Simulation summary

amorphous indium gallium zinc oxide with an atomic ratio of In:Ga:Zn = 2:2:1, In atom (bonded to 6 O; 3.95 Å from the defect) at interstitial H (charge +1; as a hydroxyl; nearest metals Zn at 2.5 Å, Zn at 2.6 Å, Ga at 2.7 Å, In at 2.7 Å and In at 2.9 Å)
functional: DFT (r2SCAN)
remark: such values missed their lab check, which had only other elements; a learned potential made the glass
C_Q (e²qQ/h) of ¹¹⁵In: 136 MHz
quadrupole asymmetry parameter η: 0.45

additional F atom in a-Ta$_4$N$_5$, mean of the model structures
functional: r²SCAN on a learned potential's geometries
remark: an unconverged hop may be higher; a learned potential made the glass
mean hop length along the easiest endless path: 1.8 Å

4H-SiC (P6$_3$mc), vacancy–H defect pair (V$_\text{Si}$–H$_\text{i}$), 4H polytype, charge -2, spin 1/2, on the quasi-cubic site of Si, about C1 symmetry, nucleus: Si with 4 C at 1.83 to 1.90 Å, 1.83 Å from the atom with the most spin, the higher in isotropic coupling's size of 2 such
functional: DD-PBE0 on HSE06 geometries
net unpaired spin inside the atomic Voronoi polyhedron: 0.005 electrons

reaction Ru(CH2CHCHCH2)(PhEt)(g) + 8 CH3OH(g) → Ru(s) + 8 CO(g) + 12 CH4(g), PhEt: ethylbenzene
functional: ωB97M(2) with measured sublimation enthalpies
remark: the same calculation in ωB97M-V missed its lab check
298 K reaction enthalpy: -3.61 eV

bare W(110) surface, reaction [C2H6N]* + HfCp(OMe)3 → OMe* + [C2H6N]Hf(C5H5)(OMe)2 (HfCp(OMe)3 = (cyclopentadienyl)trimethoxohafnium) at a full inhibitor layer of bis(dimethylamino)dimethylsilane (bound by SiMe2(NMe2)2 → SiC4H12N* + C2H6N*; 1.3 per nm²), 10 Pa gas pressure, 1.48 nm² cell
functional: transition-state theory on r²SCAN+rVV10
remark: not checked against measurements; a structure isn't fully relaxed; from a constrained structure, not a true saddle; with estimated vibrations
log10 of the site-normalised net rate (s⁻¹) at 150 °C, parallel reactions not considered: -18.5
log10 of the site-normalised net rate (s⁻¹) at 250 °C, parallel reactions not considered: -16.4
log10 of the site-normalised net rate (s⁻¹) at 350 °C, parallel reactions not considered: -15.0

a-HfO$_2$ (6.7 OH/nm²), reaction [C6H5N]H* + HfCp(NMe2)3 → [C6H5N]Hf(C5H5)(NMe2)2* + HNMe2 (HfCp(NMe2)3 = (cyclopentadienyl)tris(dimethylamido)hafnium) at a full inhibitor layer of aniline (bound by aniline + OH* → C6H6N* + H2O; 4.2 per nm²), less one molecule per cell,, 10 Pa gas pressure, 1.19 nm² cell
functional: transition-state theory on rev-vdW-DF2//r²SCAN+rVV10
remark: not checked against measurements; an unconfirmed saddle; one patch of a glass that a learned potential made; with estimated vibrations
log10 of the first-order rate constant for reaction of the adsorbed species, in s⁻¹, at 250 °C: -8.3

4-atom Ru cluster on the bare ZrN(100) surface, unreacted with the surface
functional: r²SCAN+rVV10
remark: this method missed its lab check
energy of the heaped or upright form less the flat-lying form: 0.08 eV

[001]-axis Σ17 (530) STGB in C (A4, diamond structure)
functional: DFT (PBEsol)
remark: not checked against measurements
work of separation into two free surfaces: 8.35 J/m^2

2L α-In$_2$Se$_3$ (AcBbA/BcCaB, tetrahedral sides inward), under a normal load of 1 GPa, stacking sequence read from the bottom, uppercase = anion
functional: rev-vdW-DF2
remark: not checked against measurements; a layer's own planes slip at some shifts, so it may keep its form only by symmetry
electrostatic potential jump from the vacuum below to the vacuum above: -14.4 mV
frequency of the shearing vibration between rigid layers: 15.1 cm-1
rigid-layer breathing mode frequency: 26.8 cm-1
site-averaged interlayer electrostatic potential difference φ$_{upper}$ − φ$_{lower}$: -14.6 mV

alpha-Al$_2$O$_3$ (R$\bar{3}$c), C–N defect pair (C$_\text{O}$–N$_\text{O}$), charge +3, atom: Al with 4 O at 1.74 to 1.96 Å, 1 N at 1.99 Å and 1 C at 2.22 Å, 2.0 Å from the defect
functional: DFT (r2SCAN)
ground-state partial charge on aluminum from Bader analysis: 2.48 e
Bader charge difference Δq of Al (defective minus pristine crystal): -0.03 e

rearranged form of bare β-Ga2O3(010), after replacing 2.9 O per nm² by S, 1.37 nm^2 surface supercell
functional: r²SCAN+rVV10
remark: from a provisional projection
⟨ICOHP⟩ of intact Ga–O back bonds, before modification, surface Ga sites taking up 1 added S: -4.02 eV
post-modification mean ICOHP of surviving back bonds to O at surface Ga bonded to 1 added S: -4.08 eV

amorphous indium gallium zinc oxide with an atomic ratio of In:Ga:Zn = 1:1:4, Zn atom (bonded to 4 O; 3.43 Å from the defect) at an O vacancy holding one H (charge +1; as H on metal; the missing O was bonded to 1 Ga and 2 Zn; nearest metals Ga at 1.7 Å, Zn at 1.9 Å, Zn at 2.9 Å, Ga at 3.4 Å and Zn at 3.4 Å)
functional: DFT (r2SCAN)
remark: such values missed their lab check; a learned potential made the glass; the sign means little, as η is near 1
⁶⁷Zn NQCC (C_Q): 23.0 MHz
quadrupole asymmetry parameter η: 0.93

the gas-phase ion-pair formation e⁻ + Al(OiPr) → Al⁺ + OiPr⁻ + e⁻
functional: r²SCAN-D4//ωB97X-D3(BJ)
remark: not checked against measurements
thermodynamic threshold (T = 0 K): 9.37 eV

amorphous InGaZnO4 with 6.9 OH per nm², surface Ga atom (bonded to 3 O, and to F of the adsorbate; 1.5 Å below the adsorbate-free surface's top heavy atom) beside reacted NF3 (split into FNO (with O from the slab, with no bond to the surface), F (on Ga and Zn) and F (on Ga)), coverage 0.86 per nm²
functional: r²SCAN+rVV10
remark: one small patch, and a learned potential made the glass; the surface is metastable, as it has a lower form; other products may be lower
minimum Ga–O bond length: 1.82 angstrom
Ga-O bond length (max): 1.87 angstrom
gallium–fluorine bond distance to the adsorbate: 1.80 angstrom

a-SiO$_2$ (4.1 OH/nm²), reaction O-[C3H9Si]* + Hf(NEtMe)4 → O-Hf(NEtMe)3* + [C3H9Si]NEtMe (Hf(NEtMe)4 = tetrakis(ethylmethylamido)hafnium) at a full inhibitor layer of (dimethylamino)trimethylsilane (bound by SiMe3(NMe2) + H* → SiC3H9* + C2H7N; 2.8 per nm²), less one molecule per cell,, simulation cell cross-section 1.45 nm²
functional: HSE06-D3(BJ)//r²SCAN+rVV10
remark: not checked against measurements; one patch of a glass that a learned potential made; the slab has a lower form
ΔE‡ relative to the separated reactants: 1.59 eV
activation barrier from the adsorbed state: 2.51 eV
reaction energy to the adsorbed products, relative to the separated reactants: 0.01 eV

gas-phase reaction [V(OiPr)4]2 → 2 V(OiPr)4
functional: a collision-limit estimate on ωB97M(2)//PBE0-D3(BJ)
remark: not checked against measurements; a ground state's spin is unsure
upper limit of log10 k∞ (k∞ in s⁻¹) at 200 °C: 11.0
upper limit of log10 k∞ (k∞ in s⁻¹) at 300 °C: 12.9

the aqueous cleavage of the Si-N bond of Si(OH)3-N(SiH3)2 (a cluster model of silicon nitride) by HF with acetic acid, 3 further explicit waters, etchant at 1 mol/L, its parts already together, associative path
functional: ωB97M-V/C-PCM//B3LYP-D4
remark: this method missed its lab check; ωB97M-V's Si-N barriers are far below those from measured etch rates
Gibbs free energy of activation ΔG‡ at 25 °C for the greatest climb from the reactants or any previously reached minimum: 71.8 kJ/mol
base-10 logarithm of the per-bond Eyring rate in s⁻¹ at 25 °C and a pre-associated etchant concentration of 1 mol L⁻¹: 0.2

surface reaction CHOH_ads → COH_ads + H_ads on single-crystal Mo(321)
functional: r²SCAN+rVV10//rev-vdW-DF2
remark: not checked against measurements
reaction energy for separately adsorbed reactants and products: -0.90 eV

GaAs (F-43m), ordered alloy with S on 1 of 8 As sites, neutral Ga8As7S cell of symmetry F-43m
functional: RPBE
average cell edge a reduced to the host unit cell: 5.826 angstrom

bond-cleaving attack of water, assisted by F⁻, on the Si–N bond of the Si3N4 cluster model SiF$_3$-N(SiH$_3$)$_2$ in the aqueous phase, explicit solvation by 3 further H2O, 1 mol dm⁻³ etchant, by an associative mechanism
functional: LC-ωPBE-D3(BJ)/SMD//B3LYP-D4
remark: this method missed its lab check; in ωB97M-V/SMD it lies below a neighboring minimum, so is no barrier from that side
Gibbs energy ΔG of transition state 3 (involving 2 hydrogen transfers) at 25 °C referenced to the reactants at infinite separation: 19.3 kJ/mol
TS5 Gibbs free energy w.r.t. reactants at infinite separation (H transfer, 25 °C): 6.6 kJ/mol
TS6 Gibbs energy vs. free reactants (Si-N bond rupture, 25 °C): 5.7 kJ/mol

Si-doped antipolar orthorhombic Pbca Hf$_{0.5}$Zr$_{0.5}$O$_2$ with 6.25% of the cation sites occupied by Si, 0% biaxial strain relative to the polar phase's (111) plane, lowest-energy orientation for this phase, one Hf$_{15}$Zr$_{15}$Si$_2$O$_{64}$ SQS cell
functional: HSE06 on r²SCAN+rVV10 geometries
remark: not checked against measurements
calculated band gap E$_g$ (counting any defect levels): 5.3 eV

electron-impact ion-pair formation from gas-phase CF$_2$Cl giving CFCl⁺ and F⁻
functional: PBE0-D3(BJ)//ωB97X-D3(BJ)
remark: not checked against measurements
thermodynamic threshold (T = 0 K): 10.85 eV

second transition state in the aqueous cleavage of the Si-O bond of Si(OH)2F-OSiH3 (a cluster model of SiO2) by acid hydrolysis with H3O⁺, 4 further explicit waters, etchant at 1 mol/L, associative path; at this point: H transfer
functional: B3LYP-D4/C-PCM
internuclear distance of the scissile Si–O bond to the leaving group: 1.657 angstrom
magnitude of the imaginary vibrational frequency: 453 cm-1

gas-phase reaction Ba(Me-amd)2 + H2O → Ba(OH)(Me-amd) + HMe-amd, Me-amd: N,N'-dimethylacetamidinato
functional: transition-state theory on ωB97M(2)//PBE0-D3(BJ)
remark: not checked against measurements; the saddle lies below the separated products; the reactants first form a complex; the barrier from the reactants' complex may be much higher; at the collision or kT/h limit
log10 of the pseudo-first-order rate coefficient (s⁻¹) at 200 °C under 100 Pa of the co-reactant: 7.0